DFT results

Bi3Sb3WO12 (R3) by HSE06 (remark: doubtful: it includes the strain energy of another functional's geometry) -> alloy formation enthalpy from the R-3 parent compounds Bi6WO12 and Sb6WO12 8.007 meV/atom